Calculated properties

r2SCAN predicts that Pd substituting on the Al site at the (211) twin interface in the θ phase CuAl2 (replacing Al at the most open boundary site, coverage of one solute atom per 0.74 nm²) (remark: not checked against measurements) has a solute binding energy relative to a substitutional site in bulk CuAl2, negative if bound of -0.39 eV.